First-principles data

At the r2SCAN+rVV10 level, Fm-3m Al(100) on I-42m Cu2WS4(001) (remark: this method failed a lab check: work of separation) shows a work of separation W<sub>sep</sub> of 0.49 J/m2.
According to r2SCAN+rVV10 with HSE06 band edges, CaCl<sub>2</sub>(100) (Pnnm) deposited on Ag<sub>2</sub>BaS<sub>2</sub>(10-11) (P-3m1) has a valence band offset E<sub>v</sub>(CaCl<sub>2</sub>) − E<sub>v</sub>(Ag<sub>2</sub>BaS<sub>2</sub>) of -3.34 eV and a conduction band offset E<sub>c</sub>(CaCl<sub>2</sub>) − E<sub>c</sub>(Ag<sub>2</sub>BaS<sub>2</sub>) of 1.72 eV.
At the r2SCAN with HSE06 band edges level, a Ti<sub>2</sub>AlC/Ga<sub>2</sub>AsP(110) Schottky junction (remark: this method failed a lab check: a barrier's change between two contacts on one III–V crystal; this method failed a lab check: a barrier's change between two nitrides or other such compounds on Si or Ge) shows a barrier height Φ<sub>Bn</sub> of 0.80 eV and a barrier height Φ<sub>Bp</sub> of 1.01 eV.
According to r2SCAN+rVV10 with dielectric-dependent hybrid r2SCAN band edges, AlAs(110) (F-43m) deposited on ZnSe(110) (F-43m) (remark: this method missed its lab check) has a conduction band offset E<sub>c</sub>(AlAs) − E<sub>c</sub>(ZnSe) of 0.18 eV.
At the r²SCAN level, the a-HfO<sub>2</sub>/crystalline AlCr interface, interfacial oxygen 2 nm⁻² (remark: a learned potential made the glass; this method failed its lab check) shows an EWF of 3.727 eV.
According to r2SCAN+rVV10 with HSE06 band edges, Na(110) (Im-3m) on Gd<sub>2</sub>O<sub>3</sub>(110) (Ia-3) (remark: this method failed a lab check: a barrier's change between two metals on one substrate; 4f levels left out) has a barrier height Φ<sub>Bn</sub> of 1.21 eV and a barrier height Φ<sub>Bp</sub> of 4.18 eV.
At the r2SCAN+rVV10 level, PrMg<sub>2</sub>(111) (Fd-3m) covered by PtSe<sub>2</sub>(0001) (P-3m1) shows a work of separation W<sub>sep</sub> of 1.98 J/m2, a d<sub>min</sub> (film–substrate) of 2.52 Å and a contact potential of 1.76 eV.
According to r2SCAN+rVV10, Pm-3m ScAl3(110) on Pnma CoB(210) has a work of separation W<sub>sep</sub> of 3.15 J/m2, a d<sub>min</sub> (film–substrate) of 2.29 Å and a contact potential of -1.85 eV.
At the r2SCAN+rVV10 level, NiAl(110) deposited on SrF<sub>2</sub>(111) (fluorite type) (remark: this method failed a lab check: a work of adhesion's change between two substrates) shows a work of separation W<sub>sep</sub> of 0.50 J/m2, an interfacial work of adhesion (bounded above by 2γ of the metal) of 0.50 J/m2 and a wetting angle of 139 degrees.
At the r2SCAN with HSE06 band edges level, CaPb3 on ZnSe(001) (remark: this method failed its lab check) shows a barrier height Φ<sub>Bn</sub> of 1.09 eV and a barrier height Φ<sub>Bp</sub> of 1.20 eV.
According to r2SCAN+rVV10, Sn(100) deposited on CaTiO<sub>3</sub>(100) (orthorhombic perovskite type) (remark: this method failed a lab check: a work of adhesion's change between two substrates) has a work of separation W<sub>sep</sub> of 0.70 J/m2, an interfacial work of adhesion (bounded above by 2γ of the metal) of 0.70 J/m2 and a wetting angle of 80 degrees.
At the dielectric-dependent PBE0 level, an a-Ba<sub>2</sub>La<sub>2</sub>O<sub>5</sub> gate dielectric on GaN (remark: a learned potential made the glass) shows a calculated E<sub>g</sub> (insulator) of 4.245 eV.